Ni₂PdPtSi₂ [#99] (1:1 superlattice) was studied in r2SCAN, where its ΔEf equals -0.66 eV per atom. CaRu₂Ni₃ [#191] was studied in OFR2 (remark: doubtful: it includes the strain energy of another functional's geometry), where its ΔEf equals 0.16 eV per atom. Within SOGGA, HfSnTe₄ [#156] (1:1 superlattice) is found to have a ΔEf of -0.43 eV per atom. 2H-AgGaO2 [P63/mmc] was studied in r2SCAN, where its ΔEf equals -1.45 eV per atom. Al₂PBi [#166] was studied in SevenNet-l3i5 (machine-learned potential), where its ΔEf equals -0.09 eV per atom. AgPO₂ [#6] was studied in r2SCAN+D3(BJ), where its ΔEf equals -1.21 eV per atom. FeCoPt₆ [#166] (2:2 superlattice) was studied in PBEsol, where its ΔEf equals -0.11 eV per atom. Nb₂SiC [#194] was studied in r2SCAN, where its ΔEf equals -0.64 eV per atom. Mg₂Ag₂AsP [#129] (2:2 superlattice) was studied in PET-OMAD-S (machine-learned potential), where its ΔEf equals -0.31 eV per atom. RhPt₂AlGa [#65] (2:2 superlattice) was studied in PET-OMat-S (machine-learned potential), where its ΔEf equals -0.71 eV per atom. purple plague (AuAl2) [Fm-3m] was studied in rSCAN, where its ΔEf equals -0.48 eV per atom. Experiment gives AuAl2 (Fm-3m) a formation enthalpy of -30.2 kcal/mol (298 K). Fe4PtNi [P6/mmm] was studied in PBEsol, where its ΔEf equals 0.04 eV per atom. Within MACE-MPA-0 (machine-learned potential), GdZn2Si2 [I4/mmm] is found to have a ΔEf of -0.37 eV per atom. Within PBEsol, LaFeGe [P4/nmm] is found to have a ΔEf of -0.54 eV per atom. NiPdAl [P4/mbm] (1 + 1 superlattice) was studied in vdW-DF-C09 (remark: doubtful: it includes the strain energy of another functional's geometry), where its ΔEf equals -0.37 eV per atom. Within r2SCAN, Hf₂Ta₂InGa [#10] (1:1 superlattice) is found to have a ΔEf of -0.13 eV per atom. BaAg₂ZnGe [#44] was studied in PET-OMat-S (machine-learned potential) (remark: doubtful: it relaxed to a cell whose proportions differ from the given one's by over 8%), where its ΔEf equals -0.24 eV per atom. Within BLYP+D3(BJ), CaCdP [#12] is found to have a ΔEf of -0.88 eV per atom. Hf₂TaWSi₂ [#11] (4:4 superlattice) was studied in PET-OMat-S (machine-learned potential), where its ΔEf equals -0.65 eV per atom. KBaSb [#194] was studied in LDA (remark: doubtful: it includes the strain energy of another functional's geometry), where its ΔEf equals -0.84 eV per atom. Within LAK, ordered GeS₀.₅Te₀.₅ [#6] (remark: doubtful: it includes the strain energy of another functional's geometry) is found to have a ΔEf of -0.02 eV per atom. ZrCr2Se [Cmcm] was studied in HSE06 (remark: not the ground state; doubtful), where its ΔEf equals 0.34 eV per atom. Within AM05, Ta2W [P4/mmm] (remark: doubtful: it includes the strain energy of another functional's geometry) is found to have a ΔEf of -0.06 eV per atom. Hg4SeTe3 [P3m1] was studied in PBEsol, where its ΔEf equals -0.17 eV per atom. Within r2SCAN+rVV10, CrHfCN [#51] (2:2 superlattice) is found to have a ΔEf of -0.95 eV per atom. Hf₄Ga₂BC [#160] (1:1 superlattice) was studied in LDA (remark: doubtful: it includes the strain energy of another functional's geometry), where its ΔEf equals -0.58 eV per atom. Within HSE06, NiSnBi₂ [#156] (remark: doubtful: it includes the strain energy of another functional's geometry) is found to have a ΔEf of 0.26 eV per atom. Within r2SCAN+rVV10, Fe₂Pt₂NiAuCu₂ [#115] (1:1 superlattice) (remark: doubtful: it includes the strain energy of another functional's geometry) is found to have a ΔEf of -0.16 eV per atom. Within r2SCAN, InGaAl2Sb4 [P222] is found to have a ΔEf of 0.06 eV per atom. Within rev-vdW-DF2, BaCa2Zn2Cd2 [R-3m] (remark: doubtful: it includes the strain energy of another functional's geometry) is found to have a ΔEf of -0.24 eV per atom. Within r2SCAN, TlCuO₂ [#194] is found to have a ΔEf of -0.68 eV per atom. Within rVV10, HfVS4 [P-3m1] is found to have a ΔEf of -1.28 eV per atom.